Computed values

Q: What does r2SCAN+U+rVV10 give for orthorhombic Mn(OH)Cl (Pnma, #62)?
A: The electron effective mass along the b axis is 0.39 m0, the a-axis electron effective mass is 0.39 m0 and the effective electron mass in the c direction is 0.40 m0.